DFT results

r2SCAN predicts that amorphous CoNiY alloy (atomic ratio Co:Ni:Y = 57:27:16) (remark: a learned potential made the glass) has a specific heat capacity in the harmonic approximation at 500 K of 0.382 kJ/(kg K) and a specific heat capacity in the harmonic approximation at 600 K of 0.385 kJ/(kg K).

r2SCAN predicts that amorphous FeCoZr alloy (atomic ratio Fe:Co:Zr = 78:12:10) (remark: a learned potential made the glass; some cells are partly ordered) has a specific heat capacity in the harmonic approximation at 500 K of 0.406 kJ/(kg K) and a specific heat capacity in the harmonic approximation at 600 K of 0.409 kJ/(kg K).

r2SCAN+rVV10 gives a-Si–Y–O (22.4 at.% Si, 13.1 at.% Y and 64.5 at.% O) (remark: a learned potential made the glass) a specific heat capacity in the harmonic approximation at 100 K of 0.228 kJ/(kg K), a specific heat capacity in the harmonic approximation at 150 K of 0.348 kJ/(kg K), a specific heat capacity in the harmonic approximation at 200 K of 0.443 kJ/(kg K), a specific heat capacity in the harmonic approximation at 250 K of 0.519 kJ/(kg K), a specific heat capacity in the harmonic approximation at 300 K of 0.580 kJ/(kg K) and a specific heat capacity in the harmonic approximation at 400 K of 0.669 kJ/(kg K).

r2SCAN+rVV10 gives a-Si–Al–O–N (26.8 at.% Si, 8.5 at.% Al, 61.5 at.% O and 3.2 at.% N) (remark: a learned potential made the glass) a specific heat capacity in the harmonic approximation at 100 K of 0.255 kJ/(kg K), a specific heat capacity in the harmonic approximation at 150 K of 0.411 kJ/(kg K), a specific heat capacity in the harmonic approximation at 200 K of 0.542 kJ/(kg K), a specific heat capacity in the harmonic approximation at 250 K of 0.653 kJ/(kg K), a specific heat capacity in the harmonic approximation at 300 K of 0.745 kJ/(kg K) and a specific heat capacity in the harmonic approximation at 400 K of 0.885 kJ/(kg K).

r2SCAN+rVV10 gives amorphous C66H26Si8 at 2.274 g/cm³ (remark: a learned potential made the glass) a specific heat capacity in the harmonic approximation at 500 K of 1.36 kJ/(kg K) and a specific heat capacity in the harmonic approximation at 600 K of 1.54 kJ/(kg K).

r2SCAN+rVV10 gives a-Ta–Si–Ti–O (21.4 at.% Ta, 6.2 at.% Si, 2.1 at.% Ti and 70.2 at.% O) (remark: a learned potential made the glass) a specific heat capacity in the harmonic approximation at 500 K of 0.406 kJ/(kg K) and a specific heat capacity in the harmonic approximation at 600 K of 0.424 kJ/(kg K).

r2SCAN+rVV10 predicts that a-Ti–Nb–La–O (20.6 at.% Ti, 7.9 at.% Nb, 4.3 at.% La and 67.3 at.% O) (remark: a learned potential made the glass) has a specific heat capacity in the harmonic approximation at 500 K of 0.652 kJ/(kg K) and a specific heat capacity in the harmonic approximation at 600 K of 0.675 kJ/(kg K).

r2SCAN+rVV10 predicts that a-Ti–Al–Nb–O (24.1 at.% Ti, 6.8 at.% Al, 3.1 at.% Nb and 66 at.% O) (remark: a learned potential made the glass) has a specific heat capacity in the harmonic approximation at 500 K of 0.811 kJ/(kg K) and a specific heat capacity in the harmonic approximation at 600 K of 0.844 kJ/(kg K).

r2SCAN+rVV10 gives amorphous Hf58Zr42 oxide (remark: a learned potential made the glass) a specific heat capacity in the harmonic approximation at 100 K of 0.132 kJ/(kg K), a specific heat capacity in the harmonic approximation at 150 K of 0.201 kJ/(kg K), a specific heat capacity in the harmonic approximation at 200 K of 0.256 kJ/(kg K), a specific heat capacity in the harmonic approximation at 250 K of 0.297 kJ/(kg K), a specific heat capacity in the harmonic approximation at 300 K of 0.326 kJ/(kg K) and a specific heat capacity in the harmonic approximation at 400 K of 0.364 kJ/(kg K).

r2SCAN+rVV10 predicts that amorphous C90Si10 at 2.062 g/cm³ (remark: a learned potential made the glass) has a specific heat capacity in the harmonic approximation at 500 K of 1.19 kJ/(kg K) and a specific heat capacity in the harmonic approximation at 600 K of 1.33 kJ/(kg K).

r2SCAN+rVV10 gives a-SiN$_{1.083}$ (mass density 2.686 g cm⁻³) (remark: a learned potential made the glass) a specific heat capacity in the harmonic approximation at 500 K of 0.958 kJ/(kg K) and a specific heat capacity in the harmonic approximation at 600 K of 1.02 kJ/(kg K).

r2SCAN+rVV10 predicts that a-Si–O–N (36.4 at.% Si, 45.2 at.% O and 18.4 at.% N) (remark: a learned potential made the glass; the cells have voids) has a specific heat capacity in the harmonic approximation at 500 K of 0.966 kJ/(kg K) and a specific heat capacity in the harmonic approximation at 600 K of 1.03 kJ/(kg K).

r2SCAN+rVV10 gives a-Sn–In–Si–O (26.8 at.% Sn, 5.8 at.% In, 1.7 at.% Si and 65.7 at.% O) (remark: a learned potential made the glass) a specific heat capacity in the harmonic approximation at 500 K of 0.447 kJ/(kg K) and a specific heat capacity in the harmonic approximation at 600 K of 0.463 kJ/(kg K).

r2SCAN+rVV10 predicts that a-Sb$_2$S$_3$ (remark: a learned potential made the glass) has a specific heat capacity in the harmonic approximation at 500 K of 0.357 kJ/(kg K) and a specific heat capacity in the harmonic approximation at 600 K of 0.360 kJ/(kg K).

r2SCAN+rVV10 predicts that a-Al–Mg–Si–O (25.3 at.% Al, 13.9 at.% Mg, 3 at.% Si and 57.8 at.% O) (remark: a learned potential made the glass) has a specific heat capacity in the harmonic approximation at 500 K of 1.03 kJ/(kg K) and a specific heat capacity in the harmonic approximation at 600 K of 1.09 kJ/(kg K).

r2SCAN+rVV10 predicts that a-Zn$_{31}$Sn$_{12.7}$O$_{56.3}$ (remark: a learned potential made the glass) has a specific heat capacity in the harmonic approximation at 500 K of 0.512 kJ/(kg K) and a specific heat capacity in the harmonic approximation at 600 K of 0.526 kJ/(kg K).

r2SCAN+rVV10 gives a-Zn$_{25.9}$Sn$_{9.9}$In$_{7.3}$O$_{56.8}$ (remark: a learned potential made the glass) a specific heat capacity in the harmonic approximation at 500 K of 0.491 kJ/(kg K) and a specific heat capacity in the harmonic approximation at 600 K of 0.505 kJ/(kg K).

r2SCAN+rVV10 gives a-Ge–Pb–O (29.6 at.% Ge, 5.6 at.% Pb and 64.8 at.% O) (remark: a learned potential made the glass) a specific heat capacity in the harmonic approximation at 500 K of 0.496 kJ/(kg K) and a specific heat capacity in the harmonic approximation at 600 K of 0.517 kJ/(kg K).

r2SCAN gives amorphous ZrTiB alloy (atomic ratio Zr:Ti:B = 77:16:7) (remark: a learned potential made the glass; some cells are partly ordered) a specific heat capacity in the harmonic approximation at 100 K of 0.214 kJ/(kg K), a specific heat capacity in the harmonic approximation at 150 K of 0.258 kJ/(kg K), a specific heat capacity in the harmonic approximation at 200 K of 0.280 kJ/(kg K), a specific heat capacity in the harmonic approximation at 250 K of 0.291 kJ/(kg K), a specific heat capacity in the harmonic approximation at 300 K of 0.298 kJ/(kg K) and a specific heat capacity in the harmonic approximation at 400 K of 0.306 kJ/(kg K).

r2SCAN+rVV10 gives a-SiN:H (45 at.% Si, 27 at.% N and 28 at.% H, mass density 1.981 g cm⁻³) (remark: a learned potential made the glass) a specific heat capacity in the harmonic approximation at 500 K of 1.10 kJ/(kg K) and a specific heat capacity in the harmonic approximation at 600 K of 1.17 kJ/(kg K).

r2SCAN+rVV10 predicts that a-Si–B–Al–Sr–O (17.8 at.% Si, 11.1 at.% B, 5.2 at.% Al, 3 at.% Sr and 63 at.% O) (remark: a learned potential made the glass) has a specific heat capacity in the harmonic approximation at 500 K of 0.949 kJ/(kg K) and a specific heat capacity in the harmonic approximation at 600 K of 1.01 kJ/(kg K).

r2SCAN gives amorphous CoZrB alloy (atomic ratio Co:Zr:B = 86:7:7) (remark: a learned potential made the glass) a specific heat capacity in the harmonic approximation at 100 K of 0.228 kJ/(kg K), a specific heat capacity in the harmonic approximation at 150 K of 0.308 kJ/(kg K), a specific heat capacity in the harmonic approximation at 200 K of 0.350 kJ/(kg K), a specific heat capacity in the harmonic approximation at 250 K of 0.375 kJ/(kg K), a specific heat capacity in the harmonic approximation at 300 K of 0.390 kJ/(kg K) and a specific heat capacity in the harmonic approximation at 400 K of 0.407 kJ/(kg K).

r2SCAN+rVV10 gives a-AsSeS (atomic ratio As:Se:S = 39:55:6) (remark: a learned potential made the glass) a specific heat capacity in the harmonic approximation at 500 K of 0.328 kJ/(kg K) and a specific heat capacity in the harmonic approximation at 600 K of 0.330 kJ/(kg K).

r2SCAN+rVV10 gives amorphous Ge85Si10La5 oxide (remark: a learned potential made the glass) a specific heat capacity in the harmonic approximation at 100 K of 0.218 kJ/(kg K), a specific heat capacity in the harmonic approximation at 150 K of 0.315 kJ/(kg K), a specific heat capacity in the harmonic approximation at 200 K of 0.391 kJ/(kg K), a specific heat capacity in the harmonic approximation at 250 K of 0.452 kJ/(kg K), a specific heat capacity in the harmonic approximation at 300 K of 0.500 kJ/(kg K) and a specific heat capacity in the harmonic approximation at 400 K of 0.569 kJ/(kg K).